Computed values

crystal  symmetry  case  method  remark  result
TaSe5  Cmcm  -  vdW-DF-cx  -  electronic density of states near the Fermi level (within about 0.4 eV) 0.346 states/eV per atom
Co2Pt2Cu3  C2/m  -  r²SCAN  -  electronic density of states near the Fermi level (within about 0.2 eV) 0.621 states/eV per atom; spin polarization near the Fermi level -50.08 %; largest local magnetic moment (spin contribution) 1.996 μ_B
C<sub>8</sub>H<sub>10</sub>  P2<sub>1</sub>/c  at 1 GPa  HSE06+D3  -  distance from H to its farthest first-shell neighbor 1.093 Å; ΔV/V<sub>0</sub> -7.821 %
MgCd4Se5  I-4  -  PBEsol  -  hole eff. mass (directional harmonic avg.) 0.222 m0; Hill-averaged shear modulus G<sub>H</sub> 15.08 GPa; Young's modulus E in the Hill approximation 41.20 GPa; single-crystal elastic constant C11 67.46 GPa; single-crystal elastic constant C12 40.60 GPa
Mn<sub>5</sub>Co<sub>6</sub>Cd  Cmmm  -  PBEsol  -  spin polarization near the Fermi level 54.63 %; largest local magnetic moment (spin contribution) 2.964 μ_B
C<sub>12</sub>H<sub>4</sub>F<sub>4</sub>At<sub>2</sub>O<sub>2</sub>  P-1  -  rVV10  doubtful  hole eff. mass (directional harmonic avg.) 3.679 m0
Zn<sub>3</sub>PrBi<sub>2</sub>  P-3m1  +3.6% biaxial strain in the (0001) plane  PBEsol  -  perpendicular strain ε<sub>⊥</sub> along the (0001) normal -2.460 %
TiFePt<sub>2</sub>  I4/mmm  -  PET-OMat-S (machine-learned potential)  without LO-TO splitting  highest phonon wavenumber at q = 0 (without LO–TO splitting) 236 cm⁻¹
Re<sub>5</sub>Ni  P4/mmm  -  PET-OMat-S (machine-learned potential)  -  formation enthalpy 0.1 eV per atom
Sn3S4Se2  -  sheet, +1.5% biaxial strain in its plane  PET-MAD-S 1.6 (machine-learned potential)  -  E<sub>strained</sub> − E<sub>unstrained</sub> 5.138 meV per atom; mean in-plane stress (σ<sub>xx</sub> + σ<sub>yy</sub>)/2 (negative in compression) 1.327 N/m
NiO  R-3m  -0.75% uniaxial strain along [1-100]  RS-DDH  -  magnetic moment 0.0 μB/atom
NaBrF<sub>6</sub>  R-3m  -  LDA  -  formation enthalpy -1.6 eV per atom
ZrTi<sub>3</sub>N<sub>4</sub>  Cmmm  -  PBEsol  -  lattice constant a 6.087 Å; b-axis lattice constant 8.600 Å; c 3.048 Å; mass per unit volume 6.054 g/cm³; average nearest-neighbor distance 2.125 Å
TaV<sub>2</sub>C<sub>2</sub>  R-3m  -  r2SCAN+rVV10  -  electronic density of states near the Fermi level (within about 0.2 eV) 0.495 states/eV per atom
Sr<sub>2</sub>RuSe<sub>4</sub>  I4/mmm  -  PBEsol  -  formation enthalpy -1.0 eV per atom
Hg<sub>6</sub>TeS<sub>3</sub>Se<sub>2</sub>  -  2D slab, +2.4% biaxial strain in its plane  r²SCAN  -  hole eff. mass (directional harmonic avg.) 0.278 m0; E<sub>strained</sub> − E<sub>unstrained</sub> 4.006 meV per atom; mean in-plane stress (σ<sub>xx</sub> + σ<sub>yy</sub>)/2 (negative in compression) 0.890 N/m
LiCu<sub>2</sub>F<sub>4</sub>  Fd-3m  -  LDA  -  calculated E<sub>g</sub> 0.0 eV
Ag2Co8Ni  C2/m  -  r²SCAN  -  cell volume per atom 12 Å^3/atom
PtCo<sub>2</sub>Pd  P3m1  -  PBEsol  -  Hill-averaged Poisson ratio 0.321; v<sub>L</sub> (polycrystal) 5.198 km s⁻¹; transverse sound velocity v<sub>t</sub> of the polycrystalline aggregate 2.666 km s⁻¹; Debye temperature derived from elastic moduli 379.1 K
La<sub>4</sub>SnSbTe<sub>2</sub>  P2/m  -  BEEF-vdW  -  electronic density of states near the Fermi level (within about 0.2 eV) 0.399 states/eV per atom
CoTaMo4  Cmmm  -  EAM (force field)  -  lowest ω<sub>opt</sub>(Γ) (< 0 if imaginary) 111.8 cm⁻¹
2H-LiTaS<sub>2</sub>  P6<sub>3</sub>/mmc  -  optB88-vdW  without LO-TO splitting  highest phonon wavenumber at q = 0 (without LO–TO splitting) 467 cm⁻¹
K<sub>5</sub>AgAs<sub>2</sub>  R-3m  -  HSE06  doubtful  hole eff. mass (directional harmonic avg.) 1.185 m0
methylammonium hexafluorosilicate (C<sub>2</sub>H<sub>12</sub>F<sub>6</sub>N<sub>2</sub>Si)  C2/c  at 3 GPa  HSE06+D3(BJ)  doubtful: this method may have relaxed the cell to another structure than the given one; without LO-TO splitting  highest phonon wavenumber at q = 0 (without LO–TO splitting) 3472 cm⁻¹
Li2HgSiSe3Te  Cm  -  PBEsol  -  cell volume per atom 25 Å^3/atom
TiZrTaSe6  P3m1  -  r2SCAN+rVV10  -  bulk modulus K 38 GPa
KAg<sub>3</sub>HfTe<sub>4</sub>  P-43m  -  PBEsol  -  formation enthalpy -0.4 eV per atom
Cs6OSe2  P-3m1  at 0.5 GPa  r²SCAN  -  calculated E<sub>g</sub> 2.3 eV
Sc<sub>4</sub>Li<sub>4</sub>Te<sub>7</sub>Se  R3m  -  PBEsol  doubtful: the gap is so narrow that the bands may be inverted  hole eff. mass (directional harmonic avg.) 0.234 m0
Nb<sub>3</sub>Si<sub>5</sub>C<sub>8</sub>  P3m1  at 6 GPa  r²SCAN  -  electronic density of states near the Fermi level (within about 0.4 eV) 0.325 states/eV per atom
UNiP<sub>2</sub>  P4/nmm  -  PBEsol  without LO-TO splitting  highest phonon wavenumber at q = 0 (without LO–TO splitting) 355 cm⁻¹
Mg<sub>2</sub>Zn<sub>2</sub>CdSe<sub>4</sub>Te  Cm  Cm order with 50% unlike pairs  PBEsol  -  energy per atom referenced to the Cm-ordered phase with 47% unlike pairs -1.157 meV per atom